DFT results

- ordered Cd0.5Zn0.5S2C2N2 [I-4, tetragonal]: r2SCAN meta-GGA calculated minimum vertical gap between the valence and conduction bands 4.04 eV
- C18H20Cu2I2N2O4S2 [P-1, triclinic]: HSE06 hybrid DFT calculated minimum vertical gap between the valence and conduction bands 1.25 eV, calculated E_g (with SOC) 1.15 eV, calculated smallest direct gap including spin–orbit coupling (SOC) 1.15 eV
- SrK2CsCl5 [Immm, orthorhombic]: r²SCAN+rVV10 calculated minimum vertical gap between the valence and conduction bands 5.17 eV
- C16H28MnN10O10 [P-1, triclinic]: HSE06 hybrid DFT calculated minimum vertical gap between the valence and conduction bands 4.27 eV
- KNaV4O9·2H2O [C2/c, monoclinic]: HSE06 hybrid DFT calculated minimum vertical gap between the valence and conduction bands 3.81 eV
- Mo3Te2Se4 [P3m1]: HSE06 hybrid DFT calculated minimum vertical gap between the valence and conduction bands 0.95 eV, calculated E_g (with SOC) 0.76 eV, calculated smallest direct gap including spin–orbit coupling (SOC) 0.76 eV
- PaLiI6 [C2, monoclinic]: HSE06 hybrid DFT calculated minimum vertical gap between the valence and conduction bands 2.46 eV, calculated E_g (with SOC) 2.17 eV, calculated smallest direct gap including spin–orbit coupling (SOC) 2.21 eV
- BaMg2B2O6 [P-1, triclinic]: r2SCAN meta-GGA calculated minimum vertical gap between the valence and conduction bands 4.60 eV